Simulation summary

PBE run on ordered TaSi0.5Ge0.5 (space group Immm) finished: V/N = 16 Å³/atom
PBE+SOC run on RbGeBr2I (space group P4/mmm) finished: V/N = 37 Å³/atom
PET-OMAD-S (machine-learned potential) run on ordered In1.25Ga0.75O3 (space group P1), biaxially strained by +2% in the (001) plane finished: V/N = 11 Å³/atom
LDA run on InSbSe3 (space group R3m), P = 4 GPa finished: V/N = 23 Å³/atom